* amorphous HfO2 with 6.7 OH per 100 Å² of surface, B2H6 adsorbed, 1.19 nm² cell: rev-vdW-DF2//r²SCAN+rVV10 (remark: not checked against measurements; one patch of a glass that a learned potential made) molecular adsorption energy (negative if bound) -0.48 eV